Computed values

A Zn atom (bonded to 3 O; to 4 O without the defect; 1.74 Å from the defect) at an O vacancy (charge 0; the missing O was bonded to 1 Ga and 3 Zn; nearest metals Ga at 1.4 Å, Zn at 1.7 Å, Zn at 2.0 Å, Zn at 2.2 Å and In at 2.9 Å) in In-Ga-Zn oxide (amorphous, 1:1:2 metal atomic ratio) was studied in r2SCAN (remark: such values missed their lab check; a learned potential made the glass), where its quadrupole coupling C_Q of ⁶⁷Zn equals 7.0 MHz and its field-gradient asymmetry η equals 0.40.

atomic O on the Al-terminated γ-TiAl(110) surface (indices of the four-atom cell, 1.5 O atoms/nm², most stable site) was studied in RPBE on rescaled rev-vdW-DF2 geometries (remark: the same calculation in rev-vdW-DF2 missed its lab check on pure metals), where its adsorption energy (O taken from gaseous H2O minus H2, negative if exothermic) equals -1.48 eV.

Within r2SCAN, wurtzite AlN with Lu on 33.3% of the cation sites ((0001) film at 0% biaxial strain, one quasi-random Al32Lu16N48 cell) (remark: not checked against measurements) is found to have a static permittivity perpendicular to c (at fixed strain) of 9.31 and a static permittivity along c (at fixed strain) of 12.15.

Within transition-state theory on r2SCAN+rVV10 with PBEsol's prefactor, a single Cu adatom at a B step (with a triangular microfacet), with Mn in every second site of its edge, of Cu(111) (remark: this method missed its lab check on barriers; the added element's arrangement is assumed) is found to have a rate per path of hopping along the step's foot (25 °C) of 1000 s⁻¹, a rate per path of hopping along the step's foot (100 °C) of 80000 s⁻¹, a rate per path of hopping along the step's foot (250 °C) of 1.1e+07 s⁻¹ and a rate per path of hopping along the step's foot (400 °C) of 1.8e+08 s⁻¹.

Within LAK on r2SCAN geometries, an O atom (bonded to 3 In and 1 Zn; 2.81 Å from the defect) at an O vacancy holding one H (charge +1; as H on metal; the missing O was bonded to 2 In and 2 Zn; nearest metals Zn at 2.0 Å, In at 2.1 Å, In at 2.4 Å, Zn at 2.6 Å and Zn at 3.1 Å) in amorphous In-Ga-Zn oxide (In:Ga:Zn = 3:1:1) (remark: such values missed their lab check; a learned potential made the glass) is found to have a quadrupole coupling C_Q of ¹⁷O of 2.16 MHz.

aqueous [In(C6H5O2)(H2O)5]²⁺ (octahedral, singlet, ligand bound by 1 phenolic O, protonated at phenolic O; ligand, in any protonation state: catecholate) was studied in ωB97M-V/SMD//B3LYP-D4 with no outer waters, where its Wiberg bond order from In to the ligand's phenolic O equals 0.50, its lowest Wiberg bond order from In to water equals 0.30 and its highest Wiberg bond order from In to water equals 0.31.

Within transition-state theory on PBE0-D3(BJ)//ωB97M-V, the gas-phase reaction Cu(thd)2 + HF → CuF(thd) + Hthd (thd: 2,2,6,6-tetramethyl-3,5-heptanedionato) (remark: not checked against measurements; the saddle lies below the separated products; the barrier from the reactants' complex may be much higher) is found to have a log10 of the rate per molecule in s⁻¹ under 100 Pa of the co-reactant (200 °C) of 2.1, a log10 of the rate per molecule in s⁻¹ under 100 Pa of the co-reactant (300 °C) of 2.2 and a log10 of the rate per molecule in s⁻¹ under 100 Pa of the co-reactant (400 °C) of 2.4.

Within r2SCAN, titanium silicide (Ti$_5$Si$_3$) [P6$_3$/mcm] is found to have a lattice constant a of 7.452 Å and a lattice constant c of 5.116 Å. Experiment gives it a = 7.44, c = 5.13 Å (hexagonal).

single Ti atom on freestanding 1H-WSe$_2$ monolayer with two adjacent Se vacancies in the top Se layer (adsorbed from below) was studied in r2SCAN+rVV10, where its Bader charge of Ti equals 1.35 e, its Hirshfeld moment of Ti equals 0.00 μB, its net spin moment equals 0 μB, its shortest Ti-Se distance equals 2.31 Å and its shortest Ti-W distance equals 2.48 Å.

Within PBEsol, a suspended 1.01 nm diameter [100]-oriented nanowire of Pt [Fm-3m] (21-atom repeat unit) (remark: not checked against measurements) is found to have an excess energy over the bulk crystal (0 K) of 0.889 eV/atom and an excess energy per nominal surface area (0 K) of 2.40 J/m².

NH3 adsorbed on Ru(0001) precovered with 1.3 chd per nm² (1.59 nm² cell, chd: 1,3-cyclohexadiene) was studied in optB88-vdW//rev-vdW-DF2 (remark: the same calculation in rev-vdW-DF2 missed its lab check on clean surfaces; the search may have missed a lower arrangement of the layer; the clean surface's cell may differ in width), where its change in adsorption energy from the clean surface (positive if weaker) equals 0.19 eV.

molybdenum silicide (MoSi$_2$) [I4/mmm] was studied in RPBE on r2SCAN geometries, where its energy of formation equals -0.46 eV/atom. In experiments on it, the formation enthalpy is -134 kJ/mol, or -0.463 eV/atom (298 K).

the gas-phase reaction IrCp(C4H6) → IrCp + butadiene (C4H6: butadiene) was studied in a collision-limit estimate on PBE0-D3(BJ) (remark: not checked against measurements), where its log10 of an upper bound on the high-pressure rate constant in s⁻¹ (200 °C) equals -30.2, its log10 of an upper bound on the high-pressure rate constant in s⁻¹ (300 °C) equals -21.3 and its log10 of an upper bound on the high-pressure rate constant in s⁻¹ (400 °C) equals -15.1.

polar orthorhombic ZrO$_2$ (space group 29) with cation-site Nd at 6.25% and compensating O vacancies on 1.56% of the O sublattice (stress-free, Zr$_{30}$Nd$_2$O$_{63}$ SQS supercell, one configuration) was studied in LDA (remark: not checked against measurements), where its lattice constant a equals 5.234 Å, its lattice constant b equals 5.039 Å and its lattice constant c equals 5.069 Å.

Within r2SCAN+rVV10, wurtzite Al0.75Sc0.25N with Ti on 18.8% of the cation sites and compensating vacancies on 6.25% of the cation sites (stress-free, one quasi-random Al24Sc12Ti9N48 cell) is found to have an effective coordination number of Al of 4.0, a mean bond length of Al of 1.903 Å, an effective coordination number of Ti of 4.1, a mean bond length of Ti of 1.941 Å, an effective coordination number of Sc of 4.3 and a mean bond length of Sc of 2.104 Å.

gaseous Ni(PH3) (name: (phosphine)nickel) was studied in binary-encounter-Bethe (BEB) theory on Hartree-Fock orbitals with an ωB97M-V threshold (remark: not checked against measurements; its ionization threshold is unsure; Hartree-Fock's electronic state may differ from DFT's), where its peak total electron-impact ionization cross section equals 8.89 Å² and its electron energy at the peak of the ionization cross section equals 85 eV.